First-principles data

(110)-oriented CoCuPt2 surface (P4/mmm, no. 123), slab thickness = 5.7 Å
functional: EAM (force field)
surface formation energy: 2.50 J/m^2